Computed values

1. KPdCrF6 in F-43m: hybrid DFT (HSE06) maximum local magnetic moment 2.47 μB, volume magnetization μ_0M 0.43 T, ferromagnetic stabilization energy relative to the lowest competing magnetic order 19 meV per magnetic atom
2. Cd3Cr2O6 in C2/m: r2SCAN+U (remark: the magnetic order is undecided) maximum local magnetic moment 2.45 μB, volume magnetization μ_0M 0.53 T, ferromagnetic stabilization energy relative to the lowest competing magnetic order -0.2 meV per magnetic atom